First-principles data

Task: estimate the GGA-PBEsol result for KVOBr3Cl (space group P1) (+1.5% biaxial strain in the (001) plane) (remark: doubtful).
Answer: ε_s 8.6